Calculated properties

r²SCAN predicts that TaW5CN5 [P3m1] (on the lattice of TaNb5CN5) has a calculated band gap of 0.00 eV.